1. MgTl2SiSe4 (space group Cm, no. 8): r²SCAN+rVV10 density 5.80 g/cm³, cohesive energy 3.52 eV/atom
2. ZrTe3 (space group Cmcm): vdW-DF3-opt2 density 7.01 g/cm³, energy above competing phases 162 meV/atom, states at Fermi level 0.41 per eV per atom; vs measured: ZrTe3 (P21/m): density = 6.97 g/cm³
3. Cd2HgZrLi2 (space group P4/mmm, no. 123): r2SCAN meta-GGA density 7.78 g/cm³, energy above competing phases 21 meV/atom, cohesive energy 2.15 eV/atom, states at Fermi level 0.51 per eV per atom
4. Ga2Hg3Te5Br2 (space group Amm2, no. 38): r²SCAN+rVV10 density 6.51 g/cm³, cohesive energy 2.38 eV/atom
5. CuScGe (space group P-62m, no. 189): r2SCAN meta-GGA density 6.23 g/cm³, energy above competing phases -72 meV/atom, cohesive energy 4.64 eV/atom, states at Fermi level 0.15 per eV per atom
6. TiHg2Te4 (space group I-4, no. 82): r²SCAN+rVV10 density 6.83 g/cm³, energy above competing phases 143 meV/atom, cohesive energy 2.65 eV/atom
7. Cu6Y7Ca5Si6 (space group P-3m1, no. 164): DFT (PBEsol) density 3.93 g/cm³, states at Fermi level 0.81 per eV per atom
8. Li2AgSi (space group F-43m): r²SCAN+rVV10 density 4.39 g/cm³, energy above competing phases 21 meV/atom, cohesive energy 3.05 eV/atom, states at Fermi level 0.26 per eV per atom
9. MoCaTeO6 (space group P-421m, no. 113): r²SCAN+rVV10 density 4.71 g/cm³, energy above competing phases 62 meV/atom, cohesive energy 5.27 eV/atom
10. CuTe2I (space group P21/c, no. 14): r²SCAN+rVV10 density 5.62 g/cm³, energy above competing phases 37 meV/atom, cohesive energy 2.75 eV/atom
11. ZnNaP (space group R3m, no. 160): r²SCAN+rVV10 density 3.04 g/cm³, cohesive energy 2.59 eV/atom
12. ThSbAs (space group I4/mmm, no. 139): r²SCAN+rVV10 density 8.95 g/cm³, energy above competing phases 26 meV/atom, cohesive energy 5.21 eV/atom, states at Fermi level 0.26 per eV per atom
13. SrBr2 (space group Pmn21): r2SCAN meta-GGA density 3.95 g/cm³, energy above competing phases 11 meV/atom, cohesive energy 3.89 eV/atom; vs measured: SrBr2 (P4/n): density = 4216 kg/m³ (297 K), cohesive energy = 3.83 eV per atom (heats of formation)
14. Lu2PS (space group R-3m, no. 166): r2SCAN meta-GGA density 8.47 g/cm³, energy above competing phases -4 meV/atom, cohesive energy 5.76 eV/atom, states at Fermi level 0.28 per eV per atom
15. ZrCs2SeCl4 (space group P4mm, no. 99): r2SCAN meta-GGA density 3.27 g/cm³, cohesive energy 3.99 eV/atom
16. Co2Ta2Si (space group Immm, no. 71): DFT (PBE) density 12.15 g/cm³, energy above competing phases 99 meV/atom, cohesive energy 6.62 eV/atom, states at Fermi level 0.85 per eV per atom